Calculated properties

r²SCAN gives NiAs-type PtPb (remark: not checked against measurements) an aa component of the squared intraband plasma frequency, (ħω_p,aa)² of 55.4 eV² and a cc component of the squared intraband plasma frequency, (ħω_p,cc)² of 28.6 eV².